DD-r2SCAN run on wurtzite aluminum nitride in P6_3mc, #186, substitutional technetium impurity at the aluminum site (Tc_Al), μ_tot(q = +2) = 2 μB, μ_tot(q = +1) = 1 μB (remark: such values missed their lab check) finished: vertical emission energy for radiative electron capture at charge state +2 = 3.54 eV, vertical excitation energy from the defect level to the CBM, initial charge state +1 = 5.00 eV, vertical emission energy for radiative capture of a hole by the defect in charge state +1 = 1.65 eV, vertical excitation energy from the VBM to the defect level, initial charge state +2 = 3.11 eV
hybrid DFT (HSE06) run on monoclinic HfO2 in P21/c, Si on Hf's site next to W on Hf's site, net spin 1 μB at charge -1 and 2 μB at charge -2, in a metastable form at charge -1 (remark: may be a broken-symmetry spin state; the host also self-traps holes; such energies were too low in their lab check) finished: vertical emission energy for radiative capture of a hole by the defect in charge state -2 = 3.48 eV